1. CsZrAu4 [P6/mmm]: r²SCAN volume per atom 26.9 A^3/atom
2. Ra2AuTl [Amm2, no. 38]: r²SCAN calculated energy band gap 0.00 eV
3. InGe2Se2Br3 [R3m, no. 160]: HSE calculated minimum direct band gap 2.02 eV
4. PtCu [P-6m2, no. 187]: phonons alone in PBEsol, at 300 K electron mean free path at 300 K 19.5 nm
5. MgMo3S4 [P1, no. 1]: r²SCAN magnetic moment 0.00 μ_B/atom
6. NaSrHfSbO6 [F-43m, no. 216]: HSE calculated minimum direct band gap 5.46 eV
7. CaAl2SiO6 [P21/c, no. 14]: r²SCAN magnetic moment 0.00 μ_B/atom
8. CsBeP [Cmcm]: r²SCAN ΔHf -0.41 eV atom⁻¹
9. KNaAgBi [P4/nmm, no. 129]: r2SCAN+rVV10 ρ 5.89 g/cm³, decomposition energy (negative if stable) 141 meV per atom, cohesive energy 2.19 eV atom⁻¹, N(EF) 0.01 per eV per atom
10. Cu3TaPdTe4 [P-43m], temperature: 300, bands: hse06, carriers: holes, doping: 19: strained cells' levels (r2SCAN, without spin-orbit coupling) deformation potential E_def of the valence band 1.6 eV
11. CaCuBO3 [P21/m, no. 11]: r2SCAN+rVV10 with independent particles and HSE06's gap, where absorption reaches 1 per μm (remark: 0.46 eV above the gap) optical absorption edge taken at α = 1 μm⁻¹ 3.37 eV
12. NaPt2In [I4/mmm]: r²SCAN magnetic moment 0.00 μ_B/atom
13. RbNaO [P4/nmm, no. 129]: r2SCAN+rVV10 ρ 3.96 g/cm³, decomposition energy (negative if stable) -17 meV per atom, cohesive energy 2.87 eV atom⁻¹
14. RhPo2 [Pa-3]: PBEsol with the coupling to phonons electronic specific heat coefficient γ 9.16 mJ/(mol K²)
15. FePtP6 [C2/m, no. 12]: HSE calculated minimum direct band gap 0.58 eV
16. MgCl2 [Pnma, no. 62]: r²SCAN ρ 2.37 g/cm³, decomposition energy (negative if stable) 11 meV per atom, cohesive energy 3.59 eV atom⁻¹; vs expt.: MgCl2 (R-3m): cohesive energy 1032.4 kJ/mol (enthalpy of atomisation at 298 K); MgCl2 (hexagonal, R-3m): density 2320 kg/m³ (298 K)